Simulation summary

* CN adsorbed on Co/Si-terminated CoSi(100): RPBE//rev-vdW-DF2 (remark: the same calculation in rev-vdW-DF2 missed its lab check) ΔE_form with CH4, NH3 and H2 gases as the energy reference 2.73 eV